Relaxed structures from a DFT study of an O vacancy near the interface of amorphous Al2O3 on monolayer MoS2

They can include metastable forms and reference structures, such as a clean host or a free molecule. Learned potentials proposed many of the starting structures, and made any amorphous part.

A periodic cell (Al60H8Mo16O93S32, charge +2), relaxed in HSE06+D3(BJ):
209
Lattice="12.6898 0 0 0 10.9897 0 0 0 19.6064" pbc="T T T"
S 10.489 1.294 1.642
S 8.899 4.037 1.64
S 12.084 4.053 1.63
S 10.481 6.795 1.634
S 8.893 9.539 1.642
S 0.981 1.294 1.69
S 4.147 1.296 1.656
S 7.311 1.294 1.653
S 2.578 4.069 1.664
S 5.73 4.052 1.664
S 0.988 6.797 1.653
S 4.153 6.792 1.699
S 7.297 6.782 1.663
S 2.579 9.526 1.677
S 5.716 9.532 1.673
S 12.072 9.526 1.667
Mo 2.57 0.38 3.201
Mo 5.73 0.381 3.2
Mo 8.903 0.379 3.184
Mo 12.067 0.379 3.187
Mo 0.982 3.148 3.186
Mo 4.149 3.127 3.199
Mo 7.319 3.126 3.192
Mo 10.498 3.131 3.174
Mo 2.558 5.885 3.216
Mo 5.728 5.861 3.228
Mo 8.907 5.868 3.176
Mo 12.077 5.886 3.17
Mo 0.969 8.62 3.198
Mo 4.156 8.616 3.238
Mo 7.32 8.629 3.19
Mo 10.476 8.623 3.183
S 0.958 1.309 4.712
S 4.145 1.295 4.732
S 7.325 1.296 4.73
S 10.492 1.304 4.715
S 5.736 4.018 4.744
S 8.917 4.038 4.721
S 2.557 4.053 4.723
S 12.087 4.062 4.69
S 0.95 6.797 4.735
S 7.335 6.792 4.713
S 10.482 6.791 4.704
S 2.548 9.53 4.728
S 5.752 9.548 4.749
S 8.904 9.543 4.727
S 12.062 9.539 4.723
S 4.142 6.773 4.808
H 1.996 10.75 6.549
H 8.278 6.95 6.705
H 8.939 2.341 7.11
H 3.154 2.386 7.308
O 2.19 2.698 7.328
O 11.188 3.637 7.324
O 2.17 10.969 7.47
O 10.479 9.238 7.614
O 11.551 6.686 7.677
O 8.466 6.911 7.655
O 12.233 0.753 7.793
O 9.299 1.802 7.819
O 4.612 2.059 7.798
Al 3.997 6.528 7.81
O 0.682 8.964 7.899
O 0.948 5.436 8.001
Al 11.116 2.135 8.123
O 6.499 4.598 8.064
O 3.748 4.837 8.053
Al 11.871 4.987 8.091
Al 10.125 7.656 8.146
Al 1.23 1.408 8.157
O 2.717 7.619 8.167
Al 11.915 9.978 8.164
Al 0.598 7.21 8.267
O 5.553 7.212 8.316
Al 5.133 3.61 8.44
Al 2.022 4.122 8.429
Al 2.446 9.418 8.432
O 4.407 9.925 8.393
Al 7.063 6.128 8.537
Al 5.026 0.627 8.705
O 0.441 2.913 9.085
O 6.685 1.082 9.156
Al 8.396 1.516 9.331
Al 5.36 8.708 9.286
O 2.2 1.195 9.644
O 11.411 4.969 9.812
O 10.809 2.054 9.895
O 9.969 7.373 9.856
O 0.112 7.388 9.985
O 11.918 10.047 9.957
O 9.26 0.163 10.056
O 2.462 3.936 10.133
O 6.731 9.399 10.142
O 5.062 3.253 10.22
O 7.471 6.362 10.224
O 2.117 9.628 10.266
O 4.708 0.475 10.555
Al 1.412 2.492 10.599
O 7.877 2.677 10.566
Al 11.556 3.457 10.675
Al 11.339 6.54 10.734
Al 11.112 0.431 10.761
O 4.516 8.555 10.81
Al 2.938 0.293 10.938
Al 6.143 1.893 10.889
Al 0.317 8.933 10.871
Al 8.105 10.215 10.925
Al 3.868 4.304 11.093
Al 8.753 7.274 11.241
O 0.078 1.05 11.341
O 4.892 5.599 11.542
Al 6.562 5.847 11.647
Al 5.573 9.987 11.567
O 0.313 3.385 11.773
Al 3.06 8.545 11.791
O 8.96 8.966 11.763
O 6.949 0.285 11.864
Al 8.602 3.294 12.016
O 10.331 3.671 11.975
O 9.991 6.312 12.045
O 2.519 1.819 12.098
O 12.326 5.814 12.203
O 1.4 8.224 12.215
O 11.708 8.452 12.194
O 3.474 10.251 12.376
O 10.501 10.972 12.428
O 7.331 4.456 12.54
O 5.804 2.346 12.633
O 2.753 4.541 12.624
O 7.511 6.949 12.653
Al 0.573 1.695 12.895
Al 10.307 9.26 12.944
O 8.669 1.932 13.105
Al 0.79 4.57 13.054
Al 10.718 5.059 13.051
Al 0.147 7.3 13.1
O 5.987 9.22 13.095
O 3.7 7.518 13.253
Al 10.156 1.186 13.649
Al 7.008 1.302 13.594
Al 3.042 2.857 13.618
O 1.216 0.213 13.769
Al 6.07 3.789 13.798
Al 3.092 5.956 13.823
Al 2.93 10.97 13.869
O 11.815 1.715 14.028
Al 7.909 5.908 14.013
O 1.307 6.074 14.006
O 1.3 3.018 14.069
Al 4.757 8.621 14.14
O 9.367 4.86 14.213
O 4.333 3.904 14.344
O 11.97 4.482 14.258
O 9.257 8.826 14.394
O 3.573 1.417 14.601
O 11.808 7.272 14.624
O 6.401 5.346 14.728
O 6.894 2.655 14.842
Al 7.388 9.255 14.763
O 6.807 10.987 14.761
O 3.542 9.719 14.943
O 11.536 9.891 14.863
Al 0.09 0.085 15.092
O 9.582 0.574 15.147
Al 12.368 2.964 15.356
O 5.897 8.367 15.422
Al 12.497 5.763 15.636
O 3.428 5.97 15.605
O 8.296 6.715 15.609
Al 9.965 7.261 15.701
Al 12.355 8.513 15.939
Al 9.68 4.461 15.957
Al 9.879 9.946 15.98
Al 4.256 4.461 16.064
O 0.991 9.738 16.104
O 0.322 1.439 16.226
O 10.595 2.95 16.16
O 10.779 5.777 16.334
Al 3.911 1.567 16.361
O 0.476 4.249 16.413
O 8.104 9.754 16.414
Al 6.917 5.623 16.532
O 0.771 7.115 16.504
Al 2.708 9.683 16.491
Al 6.911 0.141 16.611
Al 9.666 1.521 16.631
Al 6.863 2.863 16.608
O 3.169 3.161 16.655
O 10.716 8.479 16.712
O 5.569 1.44 16.827
O 8.146 4.271 16.77
O 5.711 4.207 16.932
Al 2.462 6.739 16.962
Al 5.405 8.198 17.112
O 2.816 0.36 17.174
O 7.995 1.548 17.154
O 3.47 8.245 17.202
O 10.433 0.135 17.391
Al 1.815 3.969 17.508
O 6.144 6.768 17.584
O 5.769 9.902 17.62
Al 1.173 0.961 17.675
H 11.2 0.001 17.981
O 2.483 5.432 18.061
H 5.313 10.316 18.355
O 1.385 2.544 18.513
O 0.141 10.926 18.566
H 0.288 10.379 19.334
H 1.11 2.581 19.436

A periodic cell (Al60H8Mo16O93S32, charge +1, net moment 1 μB), relaxed in HSE06+D3(BJ):
209
Lattice="12.6898 0 0 0 10.9897 0 0 0 19.6064" pbc="T T T"
S 3.586 1.786 1.542
S 6.755 1.784 1.541
S 5.167 4.53 1.542
S 8.338 4.531 1.545
S 11.513 4.533 1.547
S 0.406 7.279 1.537
S 3.588 7.269 1.543
S 9.915 7.286 1.55
S 5.175 10.019 1.545
S 0.379 1.799 1.61
S 9.922 1.783 1.557
S 1.984 4.533 1.56
S 6.752 7.275 1.551
S 2.007 10.019 1.565
S 8.337 10.022 1.553
S 11.478 10.025 1.569
Mo 2 0.878 3.085
Mo 5.169 0.867 3.077
Mo 8.332 0.866 3.087
Mo 11.497 0.862 3.108
Mo 0.401 3.634 3.114
Mo 3.583 3.615 3.084
Mo 6.751 3.614 3.083
Mo 9.926 3.623 3.088
Mo 1.995 6.369 3.082
Mo 5.167 6.354 3.087
Mo 8.336 6.358 3.085
Mo 11.511 6.367 3.076
Mo 0.39 9.105 3.08
Mo 3.596 9.095 3.083
Mo 6.756 9.108 3.091
Mo 9.914 9.111 3.104
S 0.407 1.786 4.636
S 3.592 1.779 4.607
S 6.746 1.783 4.623
S 9.911 1.793 4.624
S 2.003 4.545 4.63
S 5.166 4.523 4.624
S 8.335 4.527 4.625
S 11.501 4.56 4.62
S 0.405 7.279 4.618
S 3.582 7.272 4.626
S 6.751 7.273 4.626
S 9.926 7.272 4.622
S 1.988 10.013 4.579
S 5.168 10.028 4.623
S 8.33 10.029 4.638
S 11.508 10.018 4.637
H 2.121 10.498 6.61
H 8.441 6.799 6.766
H 9.208 2.058 7.117
H 3.288 2.215 7.282
O 2.323 2.507 7.312
O 11.415 3.476 7.336
O 2.36 10.764 7.509
O 11.709 6.535 7.742
O 8.59 6.768 7.719
O 10.63 9.078 7.678
O 12.417 0.565 7.841
O 4.776 1.895 7.811
O 9.55 1.641 7.91
O 3.879 4.629 8.042
O 0.844 8.801 7.963
O 6.67 4.443 8.075
Al 12.036 4.84 8.135
O 1.108 5.268 8.083
Al 1.417 1.205 8.184
Al 11.387 2.01 8.219
Al 10.279 7.494 8.204
Al 12.072 9.805 8.232
Al 5.283 3.467 8.423
Al 2.191 3.926 8.433
Al 0.812 7.049 8.38
O 5.685 7.036 8.529
O 2.809 7.43 8.455
Al 2.608 9.248 8.538
O 4.597 9.781 8.46
Al 7.188 5.965 8.614
Al 5.208 0.49 8.745
Al 4.07 6.242 8.698
O 0.58 2.699 9.1
O 6.866 0.978 9.196
Al 8.586 1.385 9.39
Al 5.574 8.598 9.359
O 2.363 1.015 9.675
O 11.575 4.805 9.868
O 10.112 7.205 9.914
O 10.984 1.912 9.98
O 12.07 9.884 10.026
O 9.428 0.033 10.147
O 2.634 3.701 10.135
O 0.259 7.245 10.074
O 5.264 3.209 10.218
O 6.921 9.296 10.229
O 7.604 6.172 10.32
O 2.291 9.493 10.357
O 4.881 0.377 10.588
Al 1.571 2.315 10.627
O 8.067 2.545 10.636
Al 11.275 0.279 10.828
Al 11.718 3.313 10.763
Al 11.502 6.382 10.793
Al 6.293 1.817 10.912
O 4.716 8.419 10.871
Al 3.121 0.153 10.983
Al 0.473 8.791 10.965
Al 8.277 10.101 11.037
Al 4.042 4.28 11.072
Al 8.921 7.127 11.317
O 0.244 0.873 11.402
Al 5.735 9.879 11.655
O 0.488 3.221 11.815
Al 6.795 5.647 11.79
Al 3.243 8.39 11.831
O 9.143 8.825 11.833
O 7.096 0.181 11.944
O 2.661 1.627 12.146
Al 8.804 3.131 12.091
O 10.528 3.511 12.081
O 10.177 6.158 12.101
O 5.231 5.049 12.218
O 12.516 5.663 12.268
O 1.585 8.105 12.291
O 11.896 8.302 12.291
O 3.712 10.109 12.412
O 10.662 10.828 12.498
O 5.906 2.266 12.639
O 2.874 4.366 12.567
O 7.647 4.323 12.659
O 7.715 6.815 12.736
Al 0.765 1.537 12.939
Al 10.491 9.114 13.021
Al 1.009 4.424 13.085
Al 10.921 4.925 13.128
O 8.82 1.798 13.211
Al 0.381 7.132 13.173
O 3.915 7.334 13.219
O 6.187 9.08 13.174
Al 7.103 1.254 13.648
Al 3.219 2.73 13.629
Al 10.322 1.05 13.709
Al 6.077 3.807 13.741
O 1.409 0.056 13.833
Al 3.432 5.69 13.823
Al 3.129 10.829 13.89
O 11.996 1.563 14.077
O 1.482 2.861 14.112
Al 8.111 5.745 14.089
O 1.571 5.893 14.054
Al 4.932 8.414 14.178
O 12.178 4.343 14.326
O 9.606 4.768 14.32
O 4.33 3.912 14.459
O 9.432 8.691 14.463
O 3.803 1.283 14.591
O 12.046 7.115 14.699
O 6.889 2.617 14.835
O 6.563 5.269 14.767
Al 7.528 9.164 14.778
O 6.974 10.91 14.807
O 11.718 9.734 14.92
O 3.703 9.544 14.955
Al 0.26 10.93 15.134
O 9.791 0.432 15.214
Al 12.547 2.821 15.394
O 6.07 8.26 15.483
O 3.745 6.026 15.585
Al 0.002 5.614 15.697
O 8.472 6.57 15.698
Al 10.127 7.111 15.798
Al 12.539 8.365 15.998
Al 10.044 9.802 16.029
Al 9.857 4.338 16.052
O 10.773 2.82 16.228
O 1.164 9.595 16.179
O 0.492 1.297 16.267
Al 4.284 4.439 16.302
Al 4.115 1.423 16.352
O 10.976 5.645 16.431
O 8.265 9.641 16.448
O 0.641 4.101 16.496
Al 2.894 9.549 16.512
Al 6.983 2.765 16.599
Al 7.045 5.502 16.561
O 0.979 6.957 16.596
Al 7.084 0.032 16.654
Al 9.841 1.39 16.686
O 3.312 2.942 16.682
O 8.287 4.142 16.797
O 10.898 8.342 16.776
O 5.746 1.312 16.881
Al 2.708 6.65 16.899
O 5.834 4.104 16.979
O 8.157 1.457 17.145
O 3.016 0.217 17.174
Al 5.594 8.09 17.169
O 3.654 8.152 17.284
Al 1.998 3.763 17.521
O 10.584 10.989 17.473
O 6.311 6.651 17.649
Al 1.387 0.816 17.683
O 5.963 9.787 17.688
O 2.957 5.174 17.792
H 11.349 10.858 18.059
H 5.494 10.198 18.418
O 1.581 2.385 18.564
O 0.354 10.836 18.644
H 0.643 10.176 19.27
H 1.037 2.407 19.37

A periodic cell (Al60H8Mo16O93S32), relaxed in HSE06+D3(BJ):
209
Lattice="12.6898 0 0 0 10.9897 0 0 0 19.6064" pbc="T T T"
S 0.456 1.789 1.637
S 3.658 1.778 1.577
S 6.823 1.776 1.574
S 9.995 1.774 1.58
S 2.061 4.525 1.592
S 5.238 4.522 1.575
S 8.409 4.523 1.572
S 11.588 4.525 1.572
S 0.483 7.272 1.567
S 3.661 7.262 1.576
S 6.821 7.267 1.582
S 9.987 7.277 1.575
S 2.08 10.011 1.595
S 5.244 10.013 1.58
S 8.407 10.013 1.579
S 11.553 10.014 1.595
Mo 2.072 0.868 3.118
Mo 5.239 0.859 3.114
Mo 8.405 0.857 3.112
Mo 11.571 0.852 3.13
Mo 0.473 3.626 3.142
Mo 3.656 3.606 3.119
Mo 6.824 3.607 3.114
Mo 10 3.617 3.112
Mo 5.238 6.346 3.121
Mo 8.41 6.35 3.112
Mo 2.069 6.361 3.115
Mo 11.584 6.359 3.101
Mo 0.465 9.097 3.11
Mo 3.667 9.088 3.117
Mo 6.828 9.101 3.121
Mo 9.987 9.102 3.129
S 3.659 1.772 4.648
S 9.989 1.786 4.642
S 11.573 4.554 4.647
S 0.475 7.27 4.649
S 10 7.264 4.649
S 2.06 10.005 4.617
S 0.476 1.778 4.664
S 6.822 1.776 4.655
S 2.073 4.536 4.662
S 5.241 4.515 4.659
S 8.412 4.519 4.654
S 3.654 7.263 4.661
S 6.826 7.265 4.656
S 5.241 10.018 4.657
S 8.405 10.021 4.665
S 11.579 10.009 4.664
H 2 10.562 6.686
H 8.383 6.891 6.784
H 8.89 1.772 6.968
O 11.429 3.419 7.286
H 3.208 2.192 7.382
O 2.247 2.525 7.393
O 2.23 10.811 7.589
O 8.573 6.787 7.723
O 10.621 9.016 7.699
O 12.299 0.559 7.824
O 9.361 1.553 7.771
O 4.721 1.962 7.849
O 11.704 6.438 7.765
O 3.957 4.737 7.946
O 6.719 4.461 8.034
O 0.797 8.776 7.971
Al 11.146 1.936 8.069
O 1.115 5.241 8.066
Al 12.062 4.732 8.187
Al 10.286 7.418 8.208
Al 1.263 1.263 8.283
Al 2.359 4.053 8.334
Al 12.038 9.786 8.255
Al 5.303 3.543 8.426
Al 0.814 7.017 8.397
O 4.554 9.849 8.431
O 5.686 7.093 8.512
O 2.787 7.441 8.496
Al 7.148 6 8.612
Al 2.552 9.25 8.551
Al 5.192 0.547 8.754
Al 4.078 6.259 8.956
O 6.845 1.049 9.2
O 0.443 2.654 9.262
Al 5.53 8.647 9.312
Al 8.61 1.417 9.412
O 2.246 1.04 9.742
O 10.68 1.882 9.8
O 11.588 4.651 9.903
O 10.121 7.103 9.909
O 2.71 3.776 10.039
O 0.21 7.208 10.079
O 12.048 9.917 10.059
O 9.338 10.94 10.11
O 5.306 3.325 10.228
O 6.856 9.344 10.193
O 7.58 6.162 10.323
O 2.229 9.512 10.362
O 4.836 0.431 10.579
Al 1.698 2.497 10.618
O 8.06 2.555 10.658
Al 11.812 3.004 10.697
Al 11.061 0.248 10.789
Al 11.494 6.226 10.761
O 4.667 8.495 10.83
Al 6.279 1.904 10.893
Al 3.089 0.161 10.972
Al 4.078 4.565 10.987
Al 0.403 8.75 10.974
Al 8.202 10.063 11.046
Al 8.924 7.05 11.295
O 12.462 1.163 11.432
Al 5.678 9.92 11.627
O 0.584 3.287 11.818
Al 6.776 5.646 11.801
Al 3.203 8.378 11.791
O 9.102 8.761 11.764
O 7.068 0.182 11.947
O 2.593 1.636 12.121
Al 8.838 3.131 12.093
O 10.593 3.379 12.069
O 10.16 6.048 12.077
O 12.511 5.67 12.286
O 1.546 8.098 12.283
O 11.858 8.323 12.329
O 5.247 5.058 12.372
O 3.672 10.122 12.395
O 10.516 10.793 12.496
O 5.878 2.273 12.633
O 7.663 4.319 12.649
O 2.877 4.406 12.553
O 7.731 6.795 12.742
Al 0.682 1.619 12.889
Al 10.398 9.086 12.969
Al 1.033 4.462 13.093
Al 10.943 4.823 13.089
O 6.166 9.09 13.129
O 8.792 1.805 13.222
Al 0.34 7.143 13.182
O 3.89 7.358 13.198
Al 7.078 1.259 13.624
Al 3.205 2.748 13.591
O 1.332 0.068 13.729
Al 10.295 1.052 13.7
Al 6.057 3.819 13.724
Al 3.473 5.694 13.793
Al 3.058 10.835 13.859
O 11.973 1.551 14.116
O 1.477 2.871 14.116
Al 8.141 5.694 14.066
O 1.558 5.916 14.091
Al 4.915 8.441 14.138
O 12.189 4.336 14.332
O 9.627 4.69 14.301
O 9.393 8.729 14.431
O 4.313 3.889 14.474
O 3.748 1.28 14.566
O 12.015 7.129 14.722
Al 7.518 9.173 14.748
O 6.861 2.615 14.826
O 6.592 5.254 14.781
O 6.955 10.912 14.79
O 3.682 9.563 14.922
O 11.703 9.761 14.976
Al 0.229 10.978 15.089
O 9.775 0.445 15.221
Al 12.56 2.83 15.403
O 6.059 8.263 15.44
O 3.769 6.028 15.568
Al 0.034 5.622 15.68
O 8.534 6.532 15.669
Al 10.184 7.076 15.797
Al 9.872 4.324 16.045
Al 12.535 8.4 16.003
Al 10.029 9.801 16.01
O 1.176 9.623 16.149
O 0.521 1.305 16.259
Al 4.11 1.425 16.314
O 10.79 2.813 16.262
Al 4.298 4.433 16.282
O 11.008 5.615 16.439
O 8.247 9.639 16.435
O 0.659 4.111 16.5
Al 7.071 5.497 16.548
Al 2.899 9.554 16.487
Al 7.078 0.036 16.63
Al 6.979 2.767 16.584
O 0.986 6.984 16.593
Al 9.834 1.391 16.691
O 3.328 2.941 16.697
O 8.3 4.13 16.797
O 10.883 8.339 16.781
O 5.735 1.309 16.863
Al 2.717 6.654 16.867
O 5.842 4.111 16.988
O 8.145 1.457 17.143
Al 5.606 8.092 17.13
O 3.037 0.213 17.169
O 3.666 8.157 17.257
Al 2.015 3.767 17.519
O 10.557 10.987 17.494
O 6.354 6.671 17.623
Al 1.408 0.81 17.667
O 5.958 9.789 17.666
O 2.959 5.19 17.783
H 11.336 10.858 18.056
H 5.418 10.227 18.326
O 1.597 2.382 18.562
O 0.389 10.839 18.656
H 0.687 10.15 19.246
H 1.052 2.399 19.365

A periodic cell (Al60H8Mo16O93S32), relaxed in HSE06+D3(BJ):
209
Lattice="12.6898 0 0 0 10.9897 0 0 0 19.6064" pbc="T T T"
S 0.38 1.771 1.628
S 3.58 1.757 1.569
S 6.745 1.755 1.568
S 9.916 1.754 1.575
S 1.979 4.495 1.593
S 5.156 4.498 1.571
S 8.329 4.5 1.566
S 11.511 4.5 1.567
S 0.405 7.246 1.554
S 3.582 7.237 1.567
S 6.743 7.244 1.575
S 9.909 7.256 1.566
S 2.005 9.987 1.582
S 5.166 9.99 1.57
S 8.329 9.993 1.571
S 11.477 9.995 1.582
Mo 1.994 0.844 3.107
Mo 5.161 0.836 3.106
Mo 8.326 0.835 3.106
Mo 11.494 0.831 3.122
Mo 0.396 3.602 3.141
Mo 3.574 3.583 3.116
Mo 6.745 3.584 3.11
Mo 9.92 3.595 3.106
Mo 1.99 6.335 3.104
Mo 5.159 6.323 3.114
Mo 8.332 6.329 3.105
Mo 11.506 6.338 3.092
Mo 0.387 9.074 3.095
Mo 3.589 9.064 3.107
Mo 6.75 9.079 3.112
Mo 9.911 9.082 3.118
S 3.58 1.745 4.639
S 6.743 1.752 4.648
S 9.909 1.762 4.638
S 8.333 4.499 4.648
S 11.493 4.534 4.639
S 0.399 7.249 4.636
S 6.748 7.244 4.648
S 9.923 7.245 4.638
S 1.98 9.978 4.602
S 5.162 9.995 4.648
S 0.401 1.752 4.657
S 1.994 4.516 4.66
S 5.16 4.493 4.654
S 3.574 7.24 4.651
S 8.328 9.999 4.656
S 11.505 9.988 4.651
H 1.989 10.613 6.63
H 8.345 6.968 6.783
H 9.03 1.903 7.048
H 3.228 2.304 7.343
O 11.407 3.474 7.325
O 2.263 2.613 7.378
O 2.282 10.875 7.511
O 11.663 6.54 7.701
O 8.529 6.875 7.725
O 10.592 9.109 7.661
O 12.364 0.619 7.842
O 4.732 2.022 7.79
O 9.446 1.604 7.857
O 0.787 8.852 7.873
O 6.656 4.535 8.03
O 1.082 5.317 8.049
Al 11.236 1.99 8.149
O 3.872 4.787 8.139
Al 12.02 4.851 8.122
Al 10.255 7.521 8.193
Al 12.033 9.841 8.229
Al 1.348 1.302 8.259
Al 0.787 7.106 8.325
Al 5.261 3.589 8.42
O 2.745 7.527 8.441
Al 2.221 4.053 8.465
Al 2.531 9.342 8.516
O 4.553 9.868 8.451
Al 7.134 6.052 8.621
O 5.627 7.103 8.627
Al 5.165 0.593 8.706
Al 3.975 6.369 8.942
O 6.836 1.051 9.133
O 0.521 2.754 9.228
Al 8.556 1.379 9.403
Al 5.52 8.698 9.387
O 2.389 1.13 9.686
O 10.864 1.902 9.905
O 11.587 4.788 9.852
O 10.125 7.194 9.896
O 0.236 7.286 10.013
O 12.04 9.886 10.011
O 9.363 0.011 10.165
O 5.254 3.352 10.207
O 2.629 3.825 10.169
O 7.635 6.176 10.314
O 6.868 9.335 10.271
O 2.15 9.674 10.26
O 4.871 0.517 10.511
O 8.035 2.553 10.633
Al 1.656 2.417 10.659
Al 11.812 3.221 10.663
Al 11.54 6.359 10.74
Al 11.22 0.268 10.803
Al 6.223 1.897 10.865
O 4.638 8.493 10.899
Al 0.592 8.823 10.911
Al 3.134 0.142 10.96
Al 4.03 4.474 11.096
Al 8.235 10.081 11.096
Al 8.965 7.127 11.314
O 0.121 0.953 11.384
Al 3.431 7.433 11.609
Al 5.635 9.939 11.739
O 0.521 3.246 11.838
Al 6.87 5.606 11.779
O 9.188 8.817 11.836
O 7.067 0.171 11.992
O 10.582 3.498 12.014
O 2.625 1.67 12.142
Al 8.862 3.107 12.054
O 10.26 6.201 12.092
O 1.782 7.874 12.111
O 12.58 5.683 12.245
O 5.34 4.982 12.262
O 12.086 8.425 12.327
O 3.927 10.343 12.418
O 10.645 10.822 12.489
O 5.894 2.275 12.62
O 2.894 4.389 12.633
O 7.726 4.302 12.665
O 7.772 6.782 12.735
Al 0.76 1.546 12.9
Al 10.574 9.111 13.02
Al 1.017 4.426 13.094
Al 10.969 4.908 13.073
Al 0.471 7.15 13.118
O 8.842 1.794 13.194
O 6.222 9.012 13.169
O 4.02 7.107 13.322
Al 7.105 1.241 13.605
Al 3.219 2.703 13.611
Al 10.34 1.045 13.695
Al 6.111 3.804 13.676
O 1.426 0.035 13.769
Al 3.161 10.825 13.862
Al 3.39 5.583 14.018
O 12.019 1.543 14.078
O 1.495 2.856 14.128
Al 8.142 5.706 14.087
O 1.563 5.869 14.141
Al 4.918 8.393 14.138
O 12.198 4.334 14.297
O 9.662 4.771 14.287
O 9.485 8.644 14.45
O 4.36 3.878 14.464
O 3.753 1.292 14.649
O 12.102 7.142 14.65
Al 7.5 9.137 14.734
O 6.898 2.606 14.807
O 6.585 5.237 14.785
O 6.965 10.897 14.78
O 3.673 9.492 14.913
O 11.729 9.748 14.894
Al 0.276 10.947 15.082
O 9.796 0.424 15.197
Al 12.608 2.825 15.376
O 6.039 8.237 15.469
Al 0.075 5.636 15.646
O 8.504 6.548 15.689
Al 10.163 7.119 15.726
O 3.652 5.841 15.809
Al 9.935 4.338 16.013
Al 12.556 8.373 15.969
Al 10.049 9.787 15.998
O 0.525 1.287 16.243
O 10.821 2.808 16.216
Al 4.456 4.319 16.228
O 1.165 9.623 16.175
Al 4.105 1.429 16.396
O 11.032 5.662 16.378
O 8.262 9.616 16.399
O 0.697 4.108 16.462
Al 2.895 9.518 16.488
Al 7.09 0.014 16.616
Al 7.051 2.744 16.567
Al 7.127 5.499 16.566
O 0.983 6.999 16.596
Al 9.872 1.384 16.662
O 10.914 8.34 16.744
O 3.386 3.008 16.805
O 8.365 4.121 16.76
O 5.759 1.305 16.863
O 5.939 4.078 17.03
O 8.182 1.429 17.121
Al 2.65 6.606 17.097
O 3.029 0.192 17.186
Al 5.594 8.066 17.157
O 3.656 8.13 17.294
O 10.587 10.975 17.46
Al 1.995 3.819 17.596
O 6.352 6.643 17.637
Al 1.383 0.783 17.666
O 5.974 9.77 17.669
H 11.358 10.844 18.037
O 2.623 5.288 18.197
H 5.479 10.198 18.37
O 1.559 2.359 18.544
O 0.357 10.837 18.675
H 0.62 10.054 19.151
H 1.035 2.368 19.361
